DFT results

Within r2SCAN+rVV10, an isolated slab with 10 metal-atom layers built from bulk ferroelectric Pca21 HfO2 in the (011) orientation (polar c axis, bare surfaces) (remark: not checked against measurements; it may have no barrier to the lower form; only metastable) is found to have a spacing between cation layers 1 and 2 (counted from the polarization's positive face) of 1.333 Å, a spacing between cation layers 2 and 3 (counted from the polarization's positive face) of 2.050 Å, a spacing between cation layers 3 and 4 (counted from the polarization's positive face) of 1.686 Å, a spacing between cation layers 4 and 5 (counted from the polarization's positive face) of 1.858 Å, a spacing between cation layers 5 and 6 (counted from the polarization's positive face) of 1.737 Å and a spacing between cation layers 6 and 7 (counted from the polarization's positive face) of 1.860 Å.

Within r2SCAN+rVV10, a substrate-free Hf0.5Zr0.5O2 film 12 cation layers thick, cut parallel to the (100) plane of the antipolar Pbca crystal (indexing cell: 10.0 × 5.2 × 5.1 Å, cation order: alternating Hf/Zr planes, adsorbates: none) (remark: not checked against measurements) is found to have a spacing between cation layers 1 and 2 (counted from the surface, mean of both faces) of 2.261 Å, a spacing between cation layers 2 and 3 (counted from the surface, mean of both faces) of 2.702 Å, a spacing between cation layers 3 and 4 (counted from the surface, mean of both faces) of 2.309 Å, a spacing between cation layers 4 and 5 (counted from the surface, mean of both faces) of 2.698 Å, a spacing between cation layers 5 and 6 (counted from the surface, mean of both faces) of 2.310 Å and a spacing between cation layers 6 and 7 (counted from the surface, mean of both faces) of 2.697 Å.

an isolated slab with 3 metal-atom layers built from bulk ferroelectric Pca21 ZrO2 in the (111) orientation (c as the polar axis, uptake of 4 H2O per surface plus transfer of 1 H⁺ from the positive to the negative surface, cell area 46 Å²) was studied in r2SCAN+rVV10 (remark: not checked against measurements), where its spacing between cation layers 1 and 2 (counted from the polarization's positive face) equals 2.949 Å and its spacing between cation layers 2 and 3 (counted from the polarization's positive face) equals 2.955 Å.